r2SCAN+SOC run on GeBi2S2Te2 (Imm2) (remark: doubtful: it includes the strain energy of another functional's geometry) finished: formation energy from the elements = -0.11 eV atom⁻¹
vdW-DF2 run on K3Rb3H4Br2 (C2) finished: formation energy from the elements = -0.88 eV atom⁻¹